First-principles data

When v_Zr^{0} (13-fold site) in Zr6RhAs2 (P31m, #157) (27-atom host supercell) is calculated with HSE06 hybrid DFT, the N(E) within ~0.4 eV of E_F is 0.654 states/eV per atom.

We ran OFR2 on Al4Te3S3 (Cm) and found that its electron effective mass m* is 0.50 m_0.

When Y_La in LaPt2Ag3 (P6/mmm, #191) (on 1 of 6 sublattice sites) is calculated with r2SCAN meta-GGA, the N(E) within ~0.4 eV of E_F is 0.334 states/eV per atom.

We ran DFT (PBEsol) on v_Os^{0} in HfOsAs (P31m, #157) (27-atom simulation cell, with respect to the elemental phases) and found that its ΔE_f is 0.19 eV.

We ran SCAN+rVV10 on v_In^{0} (next to 2 As and 2 Sb) in In2Ga3AsSb4 (Imm2, #44) (30-atom simulation cell, with respect to the elemental phases) (remark: doubtful: it includes the strain energy of another functional's geometry) and found that its ΔE_f is 2.67 eV.

We ran TM on Pt substituting for V in A15 V3Ir (Pm-3n) (1 in 24) and found that its N(E) within ~0.4 eV of E_F is 0.838 states/eV per atom.

When the (111) surface of Cu3Sn (Pm-3m) (8.8 Å film) is calculated with HSE06 hybrid DFT, the workfunction is 4.59 eV.

We ran PBE0-1/3 on Cd_Ag in NaAgC2N2 (R-3m, #166) (on 1 of 4 sublattice sites) (remark: doubtful: the k-mesh, or the interpolation on it, may be too coarse) and found that its calculated widest band gap in the vicinity of the Fermi level is 3.337 eV, its total spin magnetic moment of the cell is 0.000 μ_B and its maximum spin magnetic moment on a single atom is 0.000 μ_B.

We ran r2SCAN+rVV10 on the Ti2CrZn(110) surface (P4/mmm, #123) (thickness t = 8.7 Å) and found that its N(E) within ~0.2 eV of E_F is 1.269 states/eV per atom.

When the Cs2RbI3(100) surface (Immm, #71) (thickness t = 5.3 Å) is calculated with HSE06 hybrid DFT, the average nearest-neighbor distance is 3.612 Å, the distance between the top and bottom atomic planes of the slab is 2.654 Å and the shortest interatomic contact is 3.524 Å.

We ran HSE06 hybrid DFT on Mn substituting for Ge in Ti5Ge3 (P63/mcm) (1 in 12) and found that its N(E) within ~0.4 eV of E_F is 0.466 states/eV per atom.

We ran DFT (PBEsol) on Zn_Cu in VAu6Cu (Pmmm, #47) (on 1 of 4 sublattice sites) and found that its unit-cell edge length a is 4.005 Å, its cell length b is 4.027 Å, its unit cell dimension c is 8.037 Å, its average distance from the impurity site to the 12 nearest atoms is 2.843 Å and its volume change per atom is 0.420 %.

When the Cd2HgS2Te(100) surface (I-4m2, #119) (thickness t = 4.3 Å) is calculated with r2SCAN+D4, the ionisation energy is 5.56 eV.

We ran r2SCAN+rVV10 on the NiSn6Bi(110) surface (C2/m, #12) (thickness t = 10.3 Å) and found that its workfunction is 4.30 eV.

We ran DFT (PBEsol) on v_Pd^{0} (site 1 of 5) in CrPd12Bi3 (P4/mmm, #123) (32-atom simulation cell, with respect to the elemental phases) and found that its ΔE_f is 1.85 eV.

When the Cu2CdSiSSe3(010) surface (Cm, #8) (thickness t = 11.9 Å) is calculated with N12-SX, the calculated lowest direct band-gap energy E_dir is 2.069 eV.

We ran r2SCAN+rVV10 on the (10-10) surface of CoAuCuSn3 (P-3m1) (10.6 Å film) and found that its workfunction is 4.48 eV.

We ran HSE12s on ScHf4N5 (C2/m, #12) and found that its N(E) within ~0.4 eV of E_F is 0.220 states/eV per atom.

When the TaMo(100) surface (P4/nmm, #129) (thickness t = 6.4 Å) is calculated with HSE06 hybrid DFT, the calculated band gap E_g is 0.00 eV.

We ran HSEsol on the CoAgCu(001) surface (C2/m, #12) (thickness t = 13.5 Å) (remark: doubtful: it includes the strain energy of another functional's geometry) and found that its surface formation energy is 0.98 J/m2.

We ran HSE06 hybrid DFT on the Sc4SnC2Se(11-20) surface (P-6m2, #187) (thickness t = 8.5 Å) and found that its calculated lowest direct band-gap energy E_dir is 0.516 eV.

We ran DFT (PBEsol) on Pb_Sb in TiMn2Sb (Fm-3m, #225) (on 1 of 8 sublattice sites) and found that its unit-cell edge length a is 6.012 Å, its average distance from the impurity site to the 8 nearest atoms is 2.645 Å and its volume change per atom is 0.876 %.

We ran EAM (force field) on the Fe4Pt4Ni(100) surface (I4/mmm, #139) (thickness t = 8.1 Å) and found that its surface formation energy is 2.91 J/m2.

We ran DFT (PBEsol) on S_Ge^{0} in CuCrGeS4 (C2/m, #12) (28-atom simulation cell, with respect to the elemental phases) (remark: doubtful: it relaxed to a cell whose proportions differ from the given one's by over 8%) and found that its ΔE_f is 2.05 eV.